Computed values

Within r2SCAN+rVV10, KNaPb2Se3 [P-1] is found to have a net magnetic moment μ of 0.0 μ_B/atom.
iron tetrachloride [I-42m] was studied in r2SCAN+U+rVV10, where its net magnetic moment μ equals 0.8 μ_B/atom.
Within PBE, Ag2BiO4 [I41/a] is found to have a net magnetic moment μ of 0.0 μ_B/atom.
Sr2HfZrO6 [I4/m] was studied in HSE06, where its net magnetic moment μ equals 0.0 μ_B/atom.
γ-Sr2GeSe4 was studied in HSEsol, where its net magnetic moment μ equals 0.0 μ_B/atom.
Al3BC2 [P-3m1] was studied in HSE06, where its net magnetic moment μ equals 0.0 μ_B/atom.
Within r2SCANh, BaPb2TeO6 [Cm] is found to have a net magnetic moment μ of 0.0 μ_B/atom.
potassium hexafluorogermanate [Fm-3m] was studied in PBE0, where its net magnetic moment μ equals 0.0 μ_B/atom.